| crystal | space group | theory | density of states within about 0.2 eV of the Fermi level [states/eV per atom] |
|---|---|---|---|
| Au3 Ba1 In1 | I4mm | r²SCAN+SOC | 0.407 |